Calculated properties

| formula | symmetry | case | theory | result |
|---|---|---|---|---|
| La4Si2PO8Cl | No. 11 | - | r2SCAN | atomic volume 16.2 Å³/atom |
| V3W11Mo2SnAs | I4mm | - | r2SCAN | density 14.75 g/cm³; atomization energy per atom 6.65 eV/atom; density of states at the Fermi level 0.482 per eV per atom |
| KCoO | No. 139 | - | r2SCAN | density 3.21 g/cm³; decomposition energy (negative if stable) 121 meV/atom; atomization energy per atom 3.83 eV/atom |
| RbInMo8O16 | No. 2 | - | r2SCAN | surface area fraction of the dominant form on the equilibrium crystal shape 67 % |
| AgWO3 | No. 221 | - | r2SCAN | shear modulus μ 78 GPa; elastic modulus (E) 213 GPa |
| LaTmSe3 | No. 63 | - | r2SCAN+rVV10 | formation energy per atom -2.28 eV/atom |
| Ac3Cu4Ge4 | No. 71 | (011)-oriented surface | r2SCAN | E_vac − EF 3.26 eV |
| Cu4GeS4 | No. 14 | (101)-oriented surface | r2SCAN | surface energy 0.44 J/m2 |
| NbMoTe3I | No. 59 | - | r2SCAN+rVV10 | atomic volume 26.8 Å³/atom |
| Ag3SiO4 | No. 161 | neutral O vacancy | r2SCAN | change in net magnetic moment per vacancy -1.03 μB |
| Li2MgNi | No. 216 | - | r2SCAN | calculated electronic band gap 0.00 eV |
| CdBe4Te5 | No. 4 | (20-1)-oriented surface | r2SCAN+rVV10 | surface energy 0.46 J/m2 |
| Mg2VB5 | No. 166 | - | r2SCAN | atomic volume 9.5 Å³/atom |
| LaNiGe | No. 129 | - | r2SCAN | atomic volume 20.9 Å³/atom |
| NaMg6GaS8 | No. 225 | - | r2SCAN | formation energy per atom -1.50 eV/atom |
| As2O5 | No. 14 | - | r2SCAN | calculated lowest direct bandgap 2.17 eV; calculated electronic band gap Eg with SOC included 2.12 eV |